tetragonal AgAsCuO4 (I-4, No. 82), strained +4.5% in shear between [100] and [001] by HSE06 => lowest zone-center optical phonon frequency (negative if imaginary) 65.47 1/cm
CGe3Si (Imm2) by PBEsol => lowest zone-center optical phonon frequency (negative if imaginary) 64.18 1/cm
triclinic AlCaGa3O7 (P1, No. 1), +2% strain along [010], no Poisson relaxation by HSE06 => lowest zone-center optical phonon frequency (negative if imaginary) 92.19 1/cm
monoclinic Ca4CuO6Zn (C2/m, No. 12) by PBEsol => lowest zone-center optical phonon frequency (negative if imaginary) 39.04 1/cm
V3W5 (Im-3m), -1.5% biaxial strain in the (110) plane by PBEsol => lowest zone-center optical phonon frequency (negative if imaginary) 149.5 1/cm
hexagonal GePtSi (P-62m, No. 189) by PET-OMat-S (machine-learned potential) => lowest zone-center optical phonon frequency (negative if imaginary) -87.53 1/cm
rhombohedral La6MoS12 (R-3, No. 148) by PET-OMAD-S (machine-learned potential) => lowest zone-center optical phonon frequency (negative if imaginary) -88.44 1/cm
NaInO2 (I-42d) by LDA => lowest zone-center optical phonon frequency (negative if imaginary) 152.2 1/cm
tetragonal CoFeS2 (P-4m2, No. 115), cell parameters taken from MnCoS2 by LDA => lowest zone-center optical phonon frequency (negative if imaginary) 242.5 1/cm
cubic Ca3PtSr (Pm-3m, No. 221) by PET-OMAD-S (machine-learned potential) => lowest zone-center optical phonon frequency (negative if imaginary) 41.48 1/cm
tetragonal CdFePt2 (P4/mmm, No. 123) by HSE06 => lowest zone-center optical phonon frequency (negative if imaginary) 73.47 1/cm
WZrGe2 (P-6m2) by PBEsol => lowest zone-center optical phonon frequency (negative if imaginary) 113.7 1/cm, phonon-limited basal-plane resistivity at 300 K 15.84 μΩ·cm, phonon resistivity ρph parallel to c at T = 300 K 34.08 μΩ·cm, λ 0.392, electronic mean free path at T = 300 K 8.344 nm